Calculated properties

HfSnGeSiO<sub>8</sub> [P2] was studied in DFT (PBEsol), where its lattice constant a equals 4.767 Å, its lattice constant b equals 10.55 Å, its lattice constant c equals 4.772 Å, its density equals 7.280 g/cm³, its mean distance to the nearest neighbour equals 1.787 Å and its β of the conventional cell equals 90.03 °.
La<sub>2</sub>ScFeO<sub>6</sub> [P4/mmm] (at 9 GPa) was studied in DFT (PBE), where its lattice constant a equals 3.917 Å, its lattice constant c equals 7.743 Å, its density equals 6.634 g/cm³, its mean distance to the nearest neighbour equals 2.077 Å, its shortest distance from Fe to its first shell of neighbours equals 1.853 Å and its longest distance from Fe to its first shell of neighbours equals 1.959 Å.